Relaxed structures from a DFT study of Sn(NMe2)4 adsorbed on bare Ta(110)

They can include metastable forms and reference structures, such as a clean host or a free molecule. Learned potentials proposed many of the starting structures, and made any amorphous part.

A slab (C8H24N4SnTa64), relaxed in r2SCAN+rVV10 with the first 32 atoms held:
101
Lattice="11.4097 0 0 -3.8032 10.7572 0 0 0 31" pbc="T T F"
Ta 0.951 1.345 5
Ta 3.803 1.345 5
Ta 6.656 1.345 5
Ta 9.508 1.345 5
Ta 0 4.034 5
Ta 2.852 4.034 5
Ta 5.705 4.034 5
Ta 8.557 4.034 5
Ta -0.951 6.723 5
Ta 1.902 6.723 5
Ta 4.754 6.723 5
Ta 7.606 6.723 5
Ta -1.902 9.412 5
Ta 0.951 9.412 5
Ta 3.803 9.412 5
Ta 6.656 9.412 5
Ta 0 0 7.329
Ta 2.852 0 7.329
Ta 5.705 0 7.329
Ta 8.557 0 7.329
Ta -0.951 2.689 7.329
Ta 1.902 2.689 7.329
Ta 4.754 2.689 7.329
Ta 7.606 2.689 7.329
Ta -1.902 5.379 7.329
Ta 0.951 5.379 7.329
Ta 3.803 5.379 7.329
Ta 6.656 5.379 7.329
Ta -2.852 8.068 7.329
Ta 0 8.068 7.329
Ta 2.852 8.068 7.329
Ta 5.705 8.068 7.329
Ta 0.95 1.349 9.618
Ta 6.669 1.34 9.636
Ta 9.515 1.345 9.635
Ta -0.017 4.047 9.634
Ta 5.702 4.024 9.608
Ta 8.55 4.039 9.646
Ta -0.958 6.733 9.646
Ta -1.909 9.414 9.646
Ta 0.961 9.418 9.637
Ta 3.793 1.35 9.655
Ta 2.852 4.045 9.672
Ta 1.897 6.733 9.655
Ta 4.76 6.71 9.662
Ta 7.613 6.746 9.661
Ta 3.807 9.397 9.67
Ta 6.655 9.396 9.657
Ta 0.038 0.041 11.832
Ta 2.874 0 11.92
Ta 5.721 0.021 11.865
Ta 8.574 0.034 11.861
Ta 1.83 2.677 11.939
Ta 4.798 2.734 11.92
Ta 7.645 2.653 11.902
Ta 10.418 2.732 11.873
Ta 6.674 5.315 11.865
Ta -1.897 5.397 11.886
Ta 0.933 5.379 11.912
Ta -0.014 8.086 11.854
Ta 2.773 8.095 11.938
Ta 3.813 5.348 12.005
Ta -2.874 8.13 11.987
Ta 5.681 8.088 12.084
H 4.381 0.973 12.953
C 3.236 3.417 13.544
N 2.338 4.569 13.454
H 2.59 2.434 13.777
H -2.104 7.33 13.946
H 3.378 7.075 14.082
N 5.14 8.245 14.257
H 3.108 8.854 14.284
H 8.289 8.791 14.357
H 3.825 3.432 14.465
Sn 6.314 6.269 14.456
C 3.741 7.991 14.587
H 1.104 5.795 14.664
C 1.79 4.948 14.772
C -2.625 7.914 14.813
H 6.608 9.653 14.864
H 4.952 10.265 14.853
C 5.577 9.386 15.077
H 1.241 4.105 15.2
H 5.7 3.494 15.362
H 2.615 5.237 15.434
H -1.768 8.293 15.383
N 7.904 7.121 15.58
H 9.238 5.449 15.684
H 3.563 7.832 15.657
N 5.264 5.439 16.04
H 5.484 9.166 16.147
C 5.45 4.023 16.287
C 8.639 6.114 16.332
H 4.537 3.573 16.707
H 7.95 5.492 16.905
H 6.263 3.819 17.004
H -2.079 6.594 17.037
H 5.12 7.248 17.106
C 5.156 6.173 17.284
H 4.239 5.888 17.822
H 5.999 5.986 17.97

A slab (C8H24N4SnTa64), relaxed in r2SCAN+rVV10 with the first 32 atoms held:
101
Lattice="11.4097 0 0 -3.8032 10.7572 0 0 0 31" pbc="T T F"
Ta 0.951 1.345 5
Ta 3.803 1.345 5
Ta 6.656 1.345 5
Ta 9.508 1.345 5
Ta 0 4.034 5
Ta 2.852 4.034 5
Ta 5.705 4.034 5
Ta 8.557 4.034 5
Ta -0.951 6.723 5
Ta 1.902 6.723 5
Ta 4.754 6.723 5
Ta 7.606 6.723 5
Ta -1.902 9.412 5
Ta 0.951 9.412 5
Ta 3.803 9.412 5
Ta 6.656 9.412 5
Ta 0 0 7.329
Ta 2.852 0 7.329
Ta 5.705 0 7.329
Ta 8.557 0 7.329
Ta -0.951 2.689 7.329
Ta 1.902 2.689 7.329
Ta 4.754 2.689 7.329
Ta 7.606 2.689 7.329
Ta -1.902 5.379 7.329
Ta 0.951 5.379 7.329
Ta 3.803 5.379 7.329
Ta 6.656 5.379 7.329
Ta -2.852 8.068 7.329
Ta 0 8.068 7.329
Ta 2.852 8.068 7.329
Ta 5.705 8.068 7.329
Ta 0.944 1.339 9.63
Ta 9.504 1.341 9.625
Ta 8.557 4.034 9.602
Ta 4.761 6.729 9.63
Ta 7.61 6.728 9.625
Ta -1.897 9.411 9.635
Ta 0.95 9.413 9.59
Ta 3.798 9.414 9.635
Ta 6.655 9.413 9.636
Ta 3.811 1.355 9.657
Ta 6.656 1.351 9.705
Ta 0.003 4.042 9.662
Ta 2.852 4.034 9.665
Ta 5.702 4.026 9.662
Ta -0.952 6.717 9.704
Ta 1.893 6.713 9.657
Ta -0.924 2.629 11.849
Ta 6.628 5.439 11.849
Ta 2.841 0.046 11.863
Ta 1.887 2.712 11.898
Ta 3.817 5.356 11.898
Ta 2.863 8.022 11.863
Ta 5.705 8.081 11.886
Ta 8.494 8.097 11.858
Ta 0.052 8.193 11.905
Ta 1.849 10.633 11.906
Ta 4.816 10.729 11.858
Ta 7.605 10.744 11.886
Ta 4.791 2.674 12.03
Ta 7.674 2.798 11.977
Ta 9.439 5.27 11.976
Ta 0.912 5.394 12.03
H 6.991 0.213 13.469
H -1.289 7.856 13.466
N 6.366 2.324 13.672
N -0.663 5.745 13.671
C 6.582 0.988 14.213
C -0.882 7.081 14.211
Sn 2.848 4.034 14.283
H -0.456 3.815 14.539
H 6.159 4.254 14.538
H 5.678 0.543 14.659
H 3.41 0.984 14.682
H 2.276 7.084 14.671
H 0.02 7.527 14.66
C 6.334 3.225 14.848
C -0.633 4.845 14.848
H 7.385 0.964 14.961
H -1.687 7.105 14.957
H 1.76 0.702 15.247
H 3.926 7.377 15.235
H 7.29 3.176 15.386
H -1.59 4.893 15.385
C 2.72 1.179 15.51
H 5.528 2.93 15.534
H 0.171 5.141 15.535
C 2.968 6.896 15.499
N 2.605 2.593 15.76
N 3.09 5.483 15.753
H 3.106 0.67 16.406
H 2.579 7.405 16.394
H 0.664 2.438 16.617
H 5.028 5.651 16.616
C 1.662 2.854 16.829
C 4.031 5.227 16.825
H 1.569 3.926 17.005
H 4.132 4.156 16.999
H 2.013 2.388 17.762
H 3.675 5.689 17.757

A slab (C8H24N4SnTa64), relaxed in r2SCAN+rVV10 with the first 32 atoms held:
101
Lattice="11.4097 0 0 -3.8032 10.7572 0 0 0 31" pbc="T T F"
Ta 0.951 1.345 5
Ta 3.803 1.345 5
Ta 6.656 1.345 5
Ta 9.508 1.345 5
Ta 0 4.034 5
Ta 2.852 4.034 5
Ta 5.705 4.034 5
Ta 8.557 4.034 5
Ta -0.951 6.723 5
Ta 1.902 6.723 5
Ta 4.754 6.723 5
Ta 7.606 6.723 5
Ta -1.902 9.412 5
Ta 0.951 9.412 5
Ta 3.803 9.412 5
Ta 6.656 9.412 5
Ta 0 0 7.329
Ta 2.852 0 7.329
Ta 5.705 0 7.329
Ta 8.557 0 7.329
Ta -0.951 2.689 7.329
Ta 1.902 2.689 7.329
Ta 4.754 2.689 7.329
Ta 7.606 2.689 7.329
Ta -1.902 5.379 7.329
Ta 0.951 5.379 7.329
Ta 3.803 5.379 7.329
Ta 6.656 5.379 7.329
Ta -2.852 8.068 7.329
Ta 0 8.068 7.329
Ta 2.852 8.068 7.329
Ta 5.705 8.068 7.329
Ta 0.937 1.318 9.609
Ta 3.804 1.348 9.65
Ta 8.565 4.047 9.636
Ta 2.886 4.066 9.631
Ta 1.889 6.725 9.632
Ta 7.61 6.721 9.641
Ta -1.904 9.42 9.597
Ta 0.942 9.403 9.621
Ta 3.794 9.421 9.643
Ta 6.648 9.399 9.622
Ta 6.646 1.348 9.693
Ta 9.509 1.354 9.656
Ta 0.007 4.03 9.66
Ta 5.715 4.034 9.676
Ta -0.952 6.73 9.651
Ta 4.753 6.729 9.698
Ta 2.797 0 11.847
Ta 8.532 0.022 11.835
Ta 1.957 2.721 11.774
Ta 7.686 2.748 11.866
Ta 9.507 5.335 11.875
Ta 0.893 5.443 11.894
Ta -2.792 8.077 11.866
Ta -0.005 8.131 11.893
Ta 2.81 8.067 11.9
Ta 7.578 10.733 11.866
Ta 4.781 2.621 12.044
Ta -0.918 2.669 12.028
Ta 6.615 5.432 12.008
Ta 5.767 8.107 11.997
Ta 1.811 10.701 11.985
Ta 3.8 5.314 12.069
H 5.252 4.208 12.999
H 7.319 7.187 12.956
C 5.193 6.46 13.449
N 4.063 7.27 13.426
N 5.517 1.263 13.743
H 7.66 1.615 13.754
H -0.537 1.67 13.956
H 10.195 3.362 14.281
Sn 1.979 3.785 14.295
H 3.58 0.633 14.38
C 6.768 1.567 14.438
H 5.563 6.249 14.457
H 2.665 8.318 14.62
C 4.551 0.899 14.802
C -0.718 2.493 14.765
C 3.536 7.671 14.754
H 6.724 2.514 14.992
H 7.049 0.764 15.137
H 4.879 4.106 15.258
H 3.232 6.773 15.299
H 4.31 8.223 15.293
H 4.922 0.041 15.378
H 9.947 2.02 15.415
N 0.454 2.869 15.448
H 4.389 1.738 15.492
H 1.056 0.87 15.867
N 2.945 4.447 15.983
C 4.37 4.411 16.176
C 0.901 1.839 16.371
H 4.772 5.394 16.476
H 1.843 2.137 16.834
H 4.654 3.703 16.973
H 1.157 4.86 16.994
H 0.162 1.684 17.168
C 2.233 4.866 17.168
H 2.532 5.881 17.475
H 2.44 4.202 18.023

A slab (C8H24N4SnTa64), relaxed in r2SCAN+rVV10 with the first 32 atoms held:
101
Lattice="11.4097 0 0 -3.8032 10.7572 0 0 0 31" pbc="T T F"
Ta 0.951 1.345 5
Ta 3.803 1.345 5
Ta 6.656 1.345 5
Ta 9.508 1.345 5
Ta 0 4.034 5
Ta 2.852 4.034 5
Ta 5.705 4.034 5
Ta 8.557 4.034 5
Ta -0.951 6.723 5
Ta 1.902 6.723 5
Ta 4.754 6.723 5
Ta 7.606 6.723 5
Ta -1.902 9.412 5
Ta 0.951 9.412 5
Ta 3.803 9.412 5
Ta 6.656 9.412 5
Ta 0 0 7.329
Ta 2.852 0 7.329
Ta 5.705 0 7.329
Ta 8.557 0 7.329
Ta -0.951 2.689 7.329
Ta 1.902 2.689 7.329
Ta 4.754 2.689 7.329
Ta 7.606 2.689 7.329
Ta -1.902 5.379 7.329
Ta 0.951 5.379 7.329
Ta 3.803 5.379 7.329
Ta 6.656 5.379 7.329
Ta -2.852 8.068 7.329
Ta 0 8.068 7.329
Ta 2.852 8.068 7.329
Ta 5.705 8.068 7.329
Ta 0.94 1.346 9.626
Ta 6.664 1.337 9.643
Ta 9.53 1.348 9.631
Ta -0.003 4.025 9.626
Ta 5.716 4.008 9.633
Ta 8.56 4.031 9.634
Ta 2.858 4.066 9.622
Ta -0.949 6.72 9.642
Ta 7.624 6.719 9.64
Ta 6.645 9.401 9.623
Ta 3.796 1.349 9.682
Ta 1.9 6.737 9.66
Ta 4.762 6.715 9.7
Ta -1.902 9.42 9.68
Ta 0.943 9.413 9.663
Ta 3.799 9.411 9.658
Ta 1.942 2.733 11.816
Ta -3.778 10.726 11.825
Ta 8.544 0.042 11.876
Ta -0.932 2.698 11.897
Ta 4.823 2.653 11.894
Ta 7.659 2.676 11.882
Ta 6.697 5.333 11.896
Ta 9.514 5.337 11.892
Ta 0.882 5.406 11.881
Ta -2.792 8.018 11.868
Ta -0.023 8.092 11.876
Ta 1.855 10.751 11.864
Ta 3.744 5.339 12.026
Ta 2.915 8.031 12.005
Ta 5.729 8.123 11.998
Ta -0.961 10.73 12.268
H 2.201 6.284 12.957
H 4.363 9.272 12.967
N 5.477 6.213 13.411
C 4.342 7.016 13.433
Sn 3.078 2.233 14.395
H -0.341 3.025 14.427
H 4.002 7.267 14.444
N -0.86 10.612 14.427
H 6.897 5.211 14.624
H 6.117 2.687 14.715
C 5.995 5.817 14.744
H -2.945 10.327 14.682
H 1.252 10.631 14.656
H -0.018 1.373 15.011
H 0.476 9.08 15.024
C 0.366 10.169 15.105
H 1.132 4.854 15.165
C -2.006 10.091 15.184
C 0.084 2.424 15.273
H 5.238 5.224 15.264
H 6.248 6.716 15.311
H -1.943 8.997 15.25
N 1.439 2.779 15.593
C 5.836 2.456 15.749
N 4.407 2.534 15.929
H 6.25 1.46 15.983
C 1.51 4.186 15.961
H -0.569 2.631 16.132
H 2.539 4.474 16.19
H 0.343 10.441 16.167
H -2.029 10.509 16.199
H 6.346 3.177 16.406
H 0.898 4.365 16.854
C 4.026 2.272 17.302
H 2.941 2.247 17.401
H 4.434 1.318 17.674
H 4.416 3.061 17.962

A slab (C8H24N4SnTa64), relaxed in r2SCAN+rVV10 with the first 32 atoms held:
101
Lattice="11.4097 0 0 -3.8032 10.7572 0 0 0 31" pbc="T T F"
Ta 0.951 1.345 5
Ta 3.803 1.345 5
Ta 6.656 1.345 5
Ta 9.508 1.345 5
Ta 0 4.034 5
Ta 2.852 4.034 5
Ta 5.705 4.034 5
Ta 8.557 4.034 5
Ta -0.951 6.723 5
Ta 1.902 6.723 5
Ta 4.754 6.723 5
Ta 7.606 6.723 5
Ta -1.902 9.412 5
Ta 0.951 9.412 5
Ta 3.803 9.412 5
Ta 6.656 9.412 5
Ta 0 0 7.329
Ta 2.852 0 7.329
Ta 5.705 0 7.329
Ta 8.557 0 7.329
Ta -0.951 2.689 7.329
Ta 1.902 2.689 7.329
Ta 4.754 2.689 7.329
Ta 7.606 2.689 7.329
Ta -1.902 5.379 7.329
Ta 0.951 5.379 7.329
Ta 3.803 5.379 7.329
Ta 6.656 5.379 7.329
Ta -2.852 8.068 7.329
Ta 0 8.068 7.329
Ta 2.852 8.068 7.329
Ta 5.705 8.068 7.329
Ta 0.941 1.343 9.629
Ta 6.657 1.342 9.637
Ta -0.001 4.018 9.624
Ta 5.714 4.014 9.636
Ta 8.557 4.027 9.64
Ta 2.862 4.067 9.631
Ta -0.951 6.712 9.642
Ta 7.621 6.721 9.644
Ta 6.665 9.408 9.611
Ta 9.515 1.339 9.656
Ta 3.797 1.351 9.685
Ta 1.899 6.736 9.65
Ta 4.762 6.713 9.68
Ta -1.897 9.423 9.677
Ta 0.942 9.412 9.661
Ta 3.803 9.416 9.658
Ta 1.948 2.72 11.815
Ta 8.498 0.033 11.88
Ta -0.918 2.71 11.901
Ta 4.824 2.673 11.902
Ta 7.645 2.677 11.891
Ta 9.51 5.311 11.896
Ta 0.89 5.396 11.874
Ta 6.682 5.354 11.905
Ta -2.749 8.005 11.86
Ta -0.03 8.09 11.879
Ta 1.857 10.746 11.869
Ta 7.613 10.696 11.879
Ta 3.78 5.381 12.032
Ta 2.87 8.033 11.968
Ta 5.779 8.135 11.972
Ta -0.969 10.728 12.274
H 2.213 6.287 12.949
H 6.119 9.86 12.975
N 5.431 6.309 13.396
C 4.33 7.184 13.402
Sn 3.061 2.237 14.403
H -0.357 3.003 14.417
H 3.958 7.393 14.414
N -0.854 10.622 14.436
H 6.817 5.282 14.625
H 1.261 10.659 14.644
H 6.085 2.769 14.722
C 5.937 5.922 14.734
H -2.932 10.321 14.714
H -0.031 1.353 15.008
H 0.503 9.101 15.02
C 0.384 10.19 15.102
H 1.096 4.84 15.17
C -1.986 10.083 15.202
C 0.065 2.405 15.269
H 5.164 5.363 15.269
H 6.224 6.82 15.288
H -1.914 8.989 15.255
N 1.414 2.767 15.599
C 5.813 2.518 15.754
N 4.383 2.559 15.937
H 6.252 1.531 15.976
C 1.473 4.174 15.968
H -0.597 2.61 16.121
H 2.499 4.468 16.204
H -2 10.491 16.221
H 0.37 10.462 16.165
H 6.305 3.245 16.418
H 0.853 4.349 16.857
C 4.01 2.279 17.308
H 2.925 2.23 17.409
H 4.439 1.331 17.674
H 4.382 3.071 17.974

A slab (C8H24N4SnTa64), relaxed in rev-vdW-DF2 with the first 32 atoms held:
101
Lattice="11.4314 0 0 -3.8105 10.7776 0 0 0 31.0589" pbc="T T F"
Ta 0.953 1.348 5.009
Ta 3.81 1.348 5.009
Ta 6.669 1.348 5.009
Ta 9.526 1.348 5.009
Ta 0 4.042 5.009
Ta 2.857 4.042 5.009
Ta 5.716 4.042 5.009
Ta 8.573 4.042 5.009
Ta -0.953 6.736 5.009
Ta 1.906 6.736 5.009
Ta 4.763 6.736 5.009
Ta 7.621 6.736 5.009
Ta -1.906 9.43 5.009
Ta 0.953 9.43 5.009
Ta 3.81 9.43 5.009
Ta 6.669 9.43 5.009
Ta 0 0 7.343
Ta 2.857 0 7.343
Ta 5.716 0 7.343
Ta 8.573 0 7.343
Ta -0.953 2.694 7.343
Ta 1.906 2.694 7.343
Ta 4.763 2.694 7.343
Ta 7.621 2.694 7.343
Ta -1.906 5.389 7.343
Ta 0.953 5.389 7.343
Ta 3.81 5.389 7.343
Ta 6.669 5.389 7.343
Ta -2.857 8.083 7.343
Ta 0 8.083 7.343
Ta 2.857 8.083 7.343
Ta 5.716 8.083 7.343
Ta 0.948 1.347 9.641
Ta 6.673 1.35 9.638
Ta -0.009 4.029 9.636
Ta 7.619 6.734 9.644
Ta 6.685 9.43 9.638
Ta 3.806 1.347 9.678
Ta 9.531 1.346 9.66
Ta 5.711 4.029 9.663
Ta 8.568 4.042 9.656
Ta 2.852 4.072 9.674
Ta -0.952 6.735 9.679
Ta 1.895 6.741 9.678
Ta 4.754 6.722 9.701
Ta -1.886 9.447 9.682
Ta 0.95 9.423 9.699
Ta 3.816 9.43 9.676
Ta -2.803 8.025 11.824
Ta 1.944 10.769 11.848
Ta 8.54 0.033 11.894
Ta -0.939 2.713 11.904
Ta 1.888 2.708 11.87
Ta 4.796 2.664 11.918
Ta 7.639 2.678 11.896
Ta 9.525 5.333 11.903
Ta 0.871 5.402 11.909
Ta 6.693 5.374 11.918
Ta 7.609 10.764 11.914
Ta 2.86 8.019 11.988
Ta 5.775 8.149 11.989
Ta 2.86 0.03 12.106
Ta 3.788 5.366 12.104
Ta -0.043 8.153 12.069
H 2.218 6.285 12.984
H 6.129 9.871 13.015
N 5.457 6.34 13.438
C 4.336 7.202 13.445
N -0.493 9.468 13.842
H -2.504 8.789 14.191
H 1.514 10.199 14.175
Sn 3.153 2.928 14.395
H 3.982 7.434 14.466
H 0.56 5.121 14.625
H 6.149 2.542 14.731
H -0.289 2.698 14.705
H 6.889 5.347 14.657
C -1.59 9.069 14.75
C 0.628 9.837 14.733
C 6.005 5.995 14.775
H 6.311 6.916 15.295
H 0.968 8.967 15.33
H 5.245 5.447 15.357
H -1.294 8.205 15.374
H -1.874 9.906 15.419
H 0.327 10.646 15.428
C 0.346 2.593 15.624
N 1.505 3.461 15.63
C 1.12 4.853 15.564
H 2 5.513 15.626
H 0.642 1.535 15.69
C 5.862 2.493 15.797
N 4.474 2.84 15.977
H 6.092 1.465 16.153
H 6.524 3.185 16.358
H 0.439 5.098 16.403
H -0.305 2.835 16.486
C 4.05 2.81 17.362
H 2.985 3.067 17.436
H 4.208 1.81 17.817
H 4.635 3.535 17.964

A slab (C8H24N4SnTa64), relaxed in vdW-DF2 with the first 32 atoms held:
101
Lattice="11.7143 0 0 -3.9048 11.0444 0 0 0 31.8277" pbc="T T F"
Ta 0.976 1.381 5.133
Ta 3.905 1.381 5.133
Ta 6.834 1.381 5.133
Ta 9.762 1.381 5.133
Ta 0 4.142 5.133
Ta 2.928 4.142 5.133
Ta 5.857 4.142 5.133
Ta 8.786 4.142 5.133
Ta -0.976 6.902 5.133
Ta 1.953 6.902 5.133
Ta 4.881 6.902 5.133
Ta 7.809 6.902 5.133
Ta -1.953 9.663 5.133
Ta 0.976 9.663 5.133
Ta 3.905 9.663 5.133
Ta 6.834 9.663 5.133
Ta 0 0 7.525
Ta 2.928 0 7.525
Ta 5.857 0 7.525
Ta 8.786 0 7.525
Ta -0.976 2.761 7.525
Ta 1.953 2.761 7.525
Ta 4.881 2.761 7.525
Ta 7.809 2.761 7.525
Ta -1.953 5.523 7.525
Ta 0.976 5.523 7.525
Ta 3.905 5.523 7.525
Ta 6.834 5.523 7.525
Ta -2.928 8.283 7.525
Ta 0 8.283 7.525
Ta 2.928 8.283 7.525
Ta 5.857 8.283 7.525
Ta 0.982 1.382 9.907
Ta 3.896 1.385 9.948
Ta 6.835 1.389 9.927
Ta 9.769 1.38 9.903
Ta 0.004 4.14 9.894
Ta 2.94 4.131 9.882
Ta 5.852 4.133 9.905
Ta 8.79 4.141 9.891
Ta -0.983 6.898 9.889
Ta 1.943 6.906 9.911
Ta 4.893 6.893 9.921
Ta 7.816 6.899 9.89
Ta -1.948 9.676 9.936
Ta 0.975 9.662 9.896
Ta 3.908 9.675 9.907
Ta 6.846 9.66 9.869
Ta 0.008 8.326 12.146
Ta 8.726 0.044 12.166
Ta 4.986 2.726 12.242
Ta -0.966 2.776 12.181
Ta 2.023 2.784 12.195
Ta 7.887 2.804 12.245
Ta 6.841 5.539 12.214
Ta 9.758 5.467 12.203
Ta 0.915 5.556 12.172
Ta -2.852 8.203 12.161
Ta 2.937 8.302 12.226
Ta 1.876 11.024 12.236
Ta 7.792 11.002 12.17
Ta 3.875 5.472 12.288
Ta 5.907 8.321 12.271
Ta -1.058 11.015 12.678
H 6.254 10.126 13.244
H 2.301 4.547 13.269
N 5.484 6.505 13.746
C 4.307 7.324 13.699
H 3.949 7.591 14.701
N -1.426 10.775 14.697
Sn 6.09 1.694 14.82
H 0.686 0.869 14.899
H 9.083 0.721 15.093
H 6.855 5.567 15.097
C 5.981 6.218 15.138
H 0.318 9.599 15.072
H 3.098 2.583 15.303
C 1.311 0.191 15.483
H 6.261 7.156 15.625
C -0.575 9.948 15.589
H 4.731 10.122 15.609
H 5.194 5.723 15.712
H -3.208 10.381 15.804
C 8.63 0.142 15.903
H -1.132 9.072 15.95
H 3.6 4.152 15.957
N 7.293 0.638 16.215
C 3.574 3.066 16.159
H 1.641 0.723 16.385
N 4.891 2.485 16.41
H -0.262 10.539 16.461
H 9.288 0.24 16.781
H 2.925 2.922 17.036
H 2.722 9.848 17.087
C 2.771 10.927 17.312
H 5.666 0.241 17.506
H 5.59 4.191 17.511
C 5.541 3.092 17.58
H 6.555 2.711 17.697
H 3.36 11.041 18.235
H 4.977 2.853 18.495
